{"formula": "Ta2N", "sg": "P-31m", "case": "W migration by the interstitial mechanism", "xc": "optB86b-vdW on r2SCAN geometries", "remark": "not checked against measurements; a lower, disordered structure isn't counted", "activation energy for migration within the (001) plane [eV]": 0.93, "activation energy for migration in three dimensions [eV]": 1.21, "formation energy of the highest transition state for W migration, referenced to bulk W [eV]": 9.64}
{"formula": "La-doped m-ZrO2 (P21/c), 6.25 cat% La, with 1.56% compensating O vacancies", "case": "clamped to the polar phase's (001) plane at +1% biaxial strain, in its own lowest orientation, one quasi-random Zr30La2O63 cell", "xc": "r2SCAN+rVV10", "Z*(La), mean [e]": 4.33, "Z*(Zr), mean [e]": 5.27, "Z*(O), mean [e]": -2.65}
{"formula": "underdense amorphous InGaZnO4 of density 5.24 g/cm³", "case": "Zn atom (bonded to 4 O and 1 H; to 4 O without the defect; 2.22 Å from the defect) at an O vacancy holding two H (charge +2; as one H on metal and a hydroxyl; the missing O was bonded to 2 In and 2 Zn; nearest metals In at 2.0 Å, In at 2.2 Å, Zn at 2.2 Å, Zn at 2.3 Å and Ga at 3.4 Å)", "xc": "LAK on r2SCAN geometries", "remark": "such values missed their lab check; a learned potential made the glass", "⁶⁷Zn quadrupolar coupling constant C_Q [MHz]": -32.8}
{"formula": "pristine RuAl (110) facet", "case": "Al atom (in CH3AlCl; bonded to C and Cl, and to 2 Ru of the surface) of reacted AlMeCl2 (split into CH3AlCl (on Ru) and Cl (on Al and Ru)), coverage 1.00 per nm²", "xc": "r2SCAN ΔSCF on r2SCAN+rVV10 geometries", "remark": "its lab check passed, but had no case like this; other products may be lower", "XPS chemical shift of Al 2p3/2 from the substrate component [eV]": 1.23, "initial-state contribution to the substrate-referenced aluminum 2p3/2 binding-energy shift [eV]": 1.03, "final-state contribution to the Al 2p3/2 core-level shift relative to the substrate peak [eV]": 0.20}